Crystal	Space group	Method	ΔH_f [eV per atom]
Bi3Ga5O12	Pm	r2SCAN	-1.78
K2Zn2PdO4	Pbam	r2SCAN	-1.26